{"compound": "AlN", "space_group": "F4̄3m", "system": "in tension along [111], other stresses relaxed", "method": "r2SCAN", "strain energy at 1% tensile strain [meV per atom]": 1.4, "strain energy at 2.5% tensile strain [meV per atom]": 8.9, "strain energy at 5% tensile strain [meV per atom]": 35.0, "strain energy at 7.5% tensile strain [meV per atom]": 76.5, "strain energy at 10% tensile strain [meV per atom]": 130.8, "strain energy at 12.5% tensile strain [meV per atom]": 194.5}
{"compound": "NbAl₃", "space_group": "I4/mmm", "system": "D022 structure, in shear on (010) along [100], other stresses relaxed", "method": "r2SCAN", "energy increase ΔE relative to the unsheared crystal at 21% shear strain [meV per atom]": 285.8, "energy increase ΔE relative to the unsheared crystal at 24.5% shear strain [meV per atom]": 373.2, "energy increase ΔE relative to the unsheared crystal at 26.3% shear strain [meV per atom]": 420.2, "energy increase ΔE relative to the unsheared crystal at 28% shear strain [meV per atom]": 465.0, "energy increase ΔE relative to the unsheared crystal at 29.8% shear strain [meV per atom]": 511.2, "energy increase ΔE relative to the unsheared crystal at 31.5% shear strain [meV per atom]": 556.3}
{"compound": "W", "space_group": "Im3̄m", "system": "ordered substitutional alloy with Mg occupying 1/16 of the W sites, neutral W15Mg cell of symmetry Pm-3m, in tension along [100], other stresses relaxed", "method": "r2SCAN", "strain energy at 15% tensile strain [meV per atom]": 265.7, "strain energy at 17.5% tensile strain [meV per atom]": 328.0, "strain energy at 20% tensile strain [meV per atom]": 387.1}
{"compound": "GeTe", "space_group": "R3m", "system": "polar rhombohedral structure, in hydrostatic tension", "method": "r2SCAN", "strain energy at 5% mean linear strain [meV per atom]": 31.9, "strain energy at 6% mean linear strain [meV per atom]": 39.1}
{"compound": "Si₂N₂O", "space_group": "Cmc2₁", "system": "sinoite structure, axes c < b < a, in tension along [100], other stresses relaxed", "method": "r2SCAN", "strain energy at 15% tensile strain [meV per atom]": 235.6, "strain energy at 17.5% tensile strain [meV per atom]": 315.9, "strain energy at 20% tensile strain [meV per atom]": 405.6, "strain energy at 22.5% tensile strain [meV per atom]": 503.2, "strain energy at 25% tensile strain [meV per atom]": 607.8, "strain energy at 27.5% tensile strain [meV per atom]": 717.7}
{"compound": "Re", "space_group": "P6₃/mmc", "system": "in tension along [2-1-10], other stresses relaxed", "method": "r2SCAN", "remark": "in r2SCAN the structure is unstable, or nearly so, even before it's strained", "strain energy at 1% tensile strain [meV per atom]": 2.1, "strain energy at 2.5% tensile strain [meV per atom]": 12.4, "strain energy at 5% tensile strain [meV per atom]": 42.1, "strain energy at 7.5% tensile strain [meV per atom]": 77.8}
{"compound": "ZrN", "space_group": "Fm3̄m", "system": "in biaxial tension in (110), equal strains in the plane, free along its normal", "method": "r2SCAN", "remark": "past the first instability in r2SCAN", "stored elastic energy when biaxially strained by 22% [meV per atom]": 1211.7, "stored elastic energy when biaxially strained by 24% [meV per atom]": 1383.1, "stored elastic energy when biaxially strained by 26% [meV per atom]": 1558.0, "stored elastic energy when biaxially strained by 28% [meV per atom]": 1734.5, "stored elastic energy when biaxially strained by 30% [meV per atom]": 1910.4}
{"compound": "NiAl₃", "space_group": "Pnma", "system": "cementite-type structure, axes c < a < b, in tension along [001], other stresses relaxed", "method": "r2SCAN", "strain energy at 1% tensile strain [meV per atom]": 0.7, "strain energy at 2.5% tensile strain [meV per atom]": 4.1, "strain energy at 5% tensile strain [meV per atom]": 15.3, "strain energy at 7.5% tensile strain [meV per atom]": 32.4, "strain energy at 10% tensile strain [meV per atom]": 53.4, "strain energy at 12.5% tensile strain [meV per atom]": 75.7}
{"compound": "Ti₂N", "space_group": "P4₂/mnm", "system": "anti-rutile-type structure, in shear on (010) along [001], other stresses relaxed", "method": "r2SCAN", "energy increase ΔE relative to the unsheared crystal at 18.4% shear strain [meV per atom]": 180.4, "energy increase ΔE relative to the unsheared crystal at 19.2% shear strain [meV per atom]": 196.2, "energy increase ΔE relative to the unsheared crystal at 21% shear strain [meV per atom]": 224.7}
{"compound": "PtAl2", "space_group": "Fm-3m", "system": "fluorite-type structure, in compression along [100], other stresses relaxed", "method": "r2SCAN", "remark": "past the first instability in r2SCAN", "E_strain at 24% compressive strain [meV per atom]": 692.8, "E_strain at 26% compressive strain [meV per atom]": 878.4, "E_strain at 28% compressive strain [meV per atom]": 1103.8, "E_strain at 30% compressive strain [meV per atom]": 1376.7}
{"compound": "WC", "space_group": "P6̄m2", "system": "WC-type structure, in compression along [0001], other stresses relaxed", "method": "r2SCAN", "E_strain at 12% compressive strain [meV per atom]": 554.6, "E_strain at 14% compressive strain [meV per atom]": 785.5, "E_strain at 16% compressive strain [meV per atom]": 1064.8, "E_strain at 18% compressive strain [meV per atom]": 1390.8, "E_strain at 19% compressive strain [meV per atom]": 1565.1, "E_strain at 20% compressive strain [meV per atom]": 1736.8}
{"compound": "LiTaO₃", "space_group": "R3c", "system": "LiNbO3-type structure, in biaxial tension in (0001), equal strains in the plane, free along its normal", "method": "r2SCAN", "stored elastic energy when biaxially strained by 0.8% [meV per atom]": 0.8, "stored elastic energy when biaxially strained by 2% [meV per atom]": 5.5, "stored elastic energy when biaxially strained by 4% [meV per atom]": 21.8, "stored elastic energy when biaxially strained by 6% [meV per atom]": 47.3}
{"compound": "GaSb", "space_group": "F-43m", "system": "in shear on (111) along [11-2], other stresses relaxed", "method": "r2SCAN", "energy increase ΔE relative to the unsheared crystal at 21% shear strain [meV per atom]": 89.4, "energy increase ΔE relative to the unsheared crystal at 24.5% shear strain [meV per atom]": 115.4, "energy increase ΔE relative to the unsheared crystal at 28% shear strain [meV per atom]": 142.1, "energy increase ΔE relative to the unsheared crystal at 31.5% shear strain [meV per atom]": 169.2, "energy increase ΔE relative to the unsheared crystal at 35% shear strain [meV per atom]": 195.9}
{"compound": "ZnO", "space_group": "P63mc", "system": "wurtzite structure, in uniaxial strain normal to (10-10), lateral lattice held", "method": "r2SCAN", "strain energy at 1.2% tensile strain [meV per atom]": 1.2, "strain energy at 3% tensile strain [meV per atom]": 7.2, "strain energy at 6% tensile strain [meV per atom]": 27.7, "strain energy at 9% tensile strain [meV per atom]": 60.5, "strain energy at 12% tensile strain [meV per atom]": 104.4, "strain energy at 15% tensile strain [meV per atom]": 156.8}